DFT results

When AgAlS2 in R-3m is calculated with revM06, the calculated widest gap near the Fermi level is 4.161 eV and the calculated gap between filled and empty levels is 4.161 eV. As measured, AgAlS2 (chalcopyrite, I-42d) has a band gap of 3.13 eV.